[optB86b-vdW] CaIr2Sn2 (P4/nmm), neutral Ir-on-Sn antisite (4-fold site), 30-atom cell: electronic density of states near the Fermi level (within about 0.4 eV) = 0.528 states/eV per atom